Mn4C3O (space group R-3m); MACE-MPA-0 (machine-learned potential); lowest ω_opt(Γ) (< 0 if imaginary): 60.35 cm-1
MgLa2Te4 (space group R-3m); rev-vdW-DF2; shear modulus (VRH average): 12.48 GPa; Young's modulus (Voigt–Reuss–Hill average): 32.34 GPa; elastic stiffness constant C11: 52.75 GPa; elastic stiffness constant C12: 18.38 GPa; elastic stiffness constant C13: 15.05 GPa